## H_i in a-In-Ga-Zn-O (In:Ga:Zn = 10:1:1), average over sites
HSE06 (relaxed in HSE06) results
remark: a learned potential made the glass; not checked against measurements; some of its traps are shallow in r2SCAN, and may ionise in a larger cell
energy of a hydroxyl with two nearby trapped electrons relative to the hydride in charge state -1: -0.34 eV